{"compound": "polar orthorhombic ZrO2 (space group Pca2₁)", "system": "(101) film at +1% biaxial strain", "method": "LDA", "remark": "not checked against measurements", "ε_r^S (static, mean)": 25.5, "ε_zz^S (static, z along the film normal)": 23.8, "ε_∞ (mean)": 5.50, "low-frequency dielectric constant along [100], the long axis, at constant strain": 21.7, "b-axis static k value at fixed strain": 28.5, "static k value along the polar c axis at fixed strain": 26.4}